{"compound": "tetragonal CsBa₂Co₂F₁₁", "space_group": "I-4m2, tetragonal", "method": "r2SCAN+U", "hole mass (in the ab plane) [m_e]": 13}
{"compound": "triclinic Sr₃B₆O₁₁(OH)₂", "space_group": "P-1, triclinic", "method": "r2SCAN", "hole mass (at 4° from a) [m_e]": 5.0, "hole mass (at 7° from the normal to the ac plane) [m_e]": 10}
{"compound": "triclinic C₄H₂ClF₆N₃O", "space_group": "P-1, triclinic", "method": "r2SCAN+rVV10", "hole mass (at 11° from a) [m_e]": 25}
{"compound": "triclinic NaFeHfS₃", "space_group": "P-1, triclinic", "method": "r2SCAN", "hole mass (at 2° from [1−11]) [m_e]": 1.1, "hole mass (at 10° from [1−1−1]) [m_e]": 11}
{"compound": "orthorhombic CaSn₂S₄", "space_group": "Ama2, orthorhombic", "method": "r2SCAN+rVV10", "hole mass (along c) [m_e]": 0.62, "hole mass (along a) [m_e]": 0.63, "hole mass (along b) [m_e]": 0.69}
{"compound": "monoclinic C₁₇H₁₂O₅", "space_group": "P2₁, monoclinic", "method": "r2SCAN+rVV10", "hole mass (along a) [m_e]": 3.8}
{"compound": "triclinic C₂₆H₃₄Cl₂N₆O₄", "space_group": "P-1, triclinic", "method": "r2SCAN+rVV10", "hole mass (along a) [m_e]": 3.5}
{"compound": "orthorhombic LiCdNbO₄", "space_group": "Cmcm, orthorhombic", "method": "r2SCAN", "hole mass (along a) [m_e]": 1.6, "hole mass (along c) [m_e]": 2.1, "hole mass (along b) [m_e]": 2.5}
{"compound": "monoclinic BaZrGeO₅", "space_group": "C2/c, monoclinic", "method": "r2SCAN", "hole mass (along c) [m_e]": 0.48, "hole mass (normal to the bc plane) [m_e]": 25, "hole mass (along b) [m_e]": 46}
{"compound": "rhombohedral C₂₁H₁₅BiO₆", "space_group": "R3, rhombohedral", "method": "r2SCAN+rVV10", "hole mass (along c) [m_e]": 1.3}
{"compound": "monoclinic Rb₂PaU₂Se₆", "space_group": "C2/m, monoclinic", "method": "r2SCAN+rVV10", "hole mass (along a) [m_e]": 3.5, "hole mass (along b) [m_e]": 3.5}
{"compound": "Nb3SeBr6Cl", "space_group": "P3m1", "method": "r2SCAN+rVV10", "hole mass (in the ab plane) [m_e]": 7.7, "hole mass (along c) [m_e]": 7.5}
{"compound": "monoclinic LiTiI₄", "space_group": "P2/m, monoclinic", "method": "r2SCAN+U+rVV10", "hole mass (along b) [m_e]": 1.5, "hole mass (at 23° from c) [m_e]": 2.4, "hole mass (at 20° from [101]) [m_e]": 5.0}
{"compound": "C18H22N2O10", "space_group": "P-1", "method": "r2SCAN+rVV10", "hole mass (at 2° from a) [m_e]": 1.5, "hole mass (at 15° from [01−1]) [m_e]": 5.6, "hole mass (at 19° from [111]) [m_e]": 49}
{"compound": "triclinic C₁₆H₁₆ClNO₂S", "space_group": "P-1, triclinic", "method": "r2SCAN+rVV10", "hole mass (at 4° from c) [m_e]": 11}
{"compound": "rhombohedral Na₃Sc₂(BO₃)₃", "space_group": "R-3c, rhombohedral", "method": "r2SCAN", "hole mass (in the ab plane) [m_e]": 1.9, "hole mass (along c) [m_e]": 4.2}
{"compound": "Na2HfCl6", "space_group": "R-3", "method": "r2SCAN+rVV10", "hole mass (in the ab plane) [m_e]": 3.8, "hole mass (along c) [m_e]": 0.81}
{"compound": "tetragonal NaTl₂GdF₆", "space_group": "I4/m, tetragonal", "method": "r2SCAN", "hole mass (in the ab plane) [m_e]": 4.0, "hole mass (along c) [m_e]": 1.6}
{"compound": "monoclinic Hg₂ZnTe₃", "space_group": "Cc, monoclinic", "method": "r2SCAN+rVV10", "hole mass (at 4° from the normal to the bc plane) [m_e]": 0.39, "hole mass (across that direction) [m_e]": 0.58}
{"compound": "Rb2NaNbSe4", "space_group": "Fddd", "method": "r2SCAN+rVV10", "hole mass (along a) [m_e]": 1.9, "hole mass (along b) [m_e]": 2.1, "hole mass (along c) [m_e]": 33}
{"compound": "trigonal tin(II) bromide iodide", "space_group": "P3m1, trigonal", "method": "r2SCAN+rVV10", "hole mass (in the ab plane) [m_e]": 1.2, "hole mass (along c) [m_e]": 0.76}
{"compound": "alpha-quartz-type beryllium difluoride", "method": "r2SCAN", "hole mass (in the ab plane) [m_e]": 20, "hole mass (along c) [m_e]": 6.6}
{"compound": "NaLiCeF6", "space_group": "P-31c", "method": "r2SCAN", "hole mass (in the ab plane) [m_e]": 10, "hole mass (along c) [m_e]": 12}
{"compound": "orthorhombic RuAl₂", "space_group": "Fddd, orthorhombic", "method": "r2SCAN", "hole mass (along a) [m_e]": 0.13, "hole mass (along b) [m_e]": 0.29, "hole mass (along c) [m_e]": 0.54}
{"compound": "YSF", "space_group": "C2/m", "method": "r2SCAN", "hole mass (along b) [m_e]": 0.77, "hole mass (along a) [m_e]": 0.93, "hole mass (normal to the ab plane) [m_e]": 27}
{"compound": "monoclinic Ca₂AlVO₆", "space_group": "P2₁/c, monoclinic", "method": "r2SCAN", "hole mass (at 8° from the normal to the ab plane) [m_e]": 2.5, "hole mass (at 8° from a) [m_e]": 2.8, "hole mass (along b) [m_e]": 3.1}
{"compound": "rhombohedral Y₂ZnTiO₆", "space_group": "R3, rhombohedral", "method": "r2SCAN", "hole mass (in the ab plane) [m_e]": 3.6, "hole mass (along c) [m_e]": 2.8}
{"compound": "monoclinic RbMgCoCl₅", "space_group": "C2/c, monoclinic", "method": "r2SCAN+U+rVV10", "hole mass (at 4° from a) [m_e]": 12, "hole mass (along b) [m_e]": 14, "hole mass (at 4° from the normal to the ab plane) [m_e]": 22}
{"compound": "BaCoTeO6", "space_group": "C2", "method": "r2SCAN+U", "hole mass (at 4° from [10−1]) [m_e]": 6.1, "hole mass (along b) [m_e]": 11, "hole mass (at 12° from [101]) [m_e]": 12}
{"compound": "Cs2N2Br", "space_group": "C2/m", "method": "r2SCAN+rVV10", "hole mass (along a) [m_e]": 1.1, "hole mass (along b) [m_e]": 1.9, "hole mass (normal to the ab plane) [m_e]": 11}
{"compound": "monoclinic Bi₂MnCl₈", "space_group": "C2/m, monoclinic", "method": "r2SCAN+U+rVV10", "hole mass (along b) [m_e]": 6.7, "hole mass (at 26° from [101]) [m_e]": 7.5, "hole mass (at 24° from [10−1]) [m_e]": 18}
{"compound": "monoclinic Cs₆Ho₂₁S₃₄Cl", "space_group": "C2/m, monoclinic", "method": "r2SCAN+rVV10", "hole mass (along b) [m_e]": 1.5, "hole mass (normal to the ab plane) [m_e]": 2.5, "hole mass (along a) [m_e]": 29}